First-principles data

According to r²SCAN ΔSCF on r²SCAN+rVV10 geometries, a surface Zr atom (bonded to 7 O, and to O of the adsorbate; 1.7 Å below the adsorbate-free surface's top heavy atom) beside adsorbed atomic O on hydroxyl-covered monoclinic ZrO₂(-111) with a bridging OH density of 4.5 × 10¹⁴ cm⁻² (adsorbate coverage of 0.75 per nm²) (remark: its lab check passed, but had no case like this; its calibration, in a metal, may not carry over; a bond of the surface opens; less sure for a transition metal in a compound) has a core-level Zr 3d5/2 binding energy (from the vacuum level of the adsorbate-free surface, calibrated to one measured line) of 186.29 eV.
At the r²SCAN ΔSCF on r²SCAN+rVV10 geometries level, a Zr atom (in Cl3Zr; bonded to 3 Cl, and to 2 O of the surface) of the adsorbed product of the step ZrCl4 → ZrCl3* + Cl* on clean m-HfO₂(-111) (adsorbate coverage of 0.76 per nm²) (remark: its lab check passed, but had no case like this; its calibration, in a metal, may not carry over; the product may have lower forms; less sure for a transition metal in a compound) shows a core-level Zr 3d5/2 binding energy (from the vacuum level of the adsorbate-free surface, calibrated to one measured line) of 187.59 eV.
At the HSE06 ΔSCF on r²SCAN+rVV10 geometries level, a Zr atom (in C8H25N4Zr; bonded to 4 N, and to 2 O of the surface) of reacted Zr(NMe2)4 (turned into C8H25N4Zr (with H from the slab, on O)) on a-Al₂O₃ functionalized with OH at 7.2 groups/nm² (adsorbate coverage of 0.45 per nm²) (remark: its lab check passed, but had no case like this; one small patch, and a learned potential made the glass; the surface is metastable, as it has a lower form; its calibration, in a metal, may not carry over; other products may be lower; less sure for a transition metal in a compound) shows a core-level Zr 3d5/2 binding energy (from the vacuum level of the adsorbate-free surface, calibrated to one measured line) of 185.39 eV.